When the Wulff shape of antipolar orthorhombic (Pbca) ZrO2 (long axis a, with water at a chemical potential of -1.0 eV from a free molecule's energy at 0 K, built from the faces (001), (010), (011), (100), (201), (210), (211)) is calculated with r2SCAN+rVV10 (remark: not checked against measurements), the (211) surface area fraction is 28 %, the (100) surface area fraction is 8 %, the (010) surface area fraction is 7 %, the (011) surface area fraction is 10 % and the (201) surface area fraction is 8 %.